First-principles data

Zn2Ag2Ba3 [Immm] | DFT (r2SCAN) | real part of the dielectric function at 633 nm: -9.6 | imaginary relative permittivity (2nk) at 633 nm: 10
NiAuGa [Cmcm] | DFT (r2SCAN) | real part of the dielectric function at 633 nm: -3.9 | imaginary relative permittivity (2nk) at 633 nm: 14
GaAu3Y4 [Pmm2] | DFT (r2SCAN) | real part of the dielectric function at 633 nm: -5.9 | imaginary relative permittivity (2nk) at 633 nm: 15
Ga4Rh3 [R-3m] | DFT (r2SCAN) | real part of the dielectric function at 633 nm: -4.4 | imaginary relative permittivity (2nk) at 633 nm: 20